{"compound": "otherwise H-covered Si(110)", "system": "band of the Si-H stretch of SiH bonded to Si (one mode per cell) at the reacting site after the step SiH3* → SiH* + H2(g) (at two bonded surface atoms (Si-SiH3 and Si-H)), 1.3 nm² cell", "method": "rev-vdW-DF2", "remark": "not checked against measurements; the product may have lower forms", "out-of-plane IR intensity per cell [km/mol]": 6.8}